DFT results

With DFT-r2SCAN, we obtain for SnSi2 (I4/mmm) a volume of 19.9 Å³ per atom.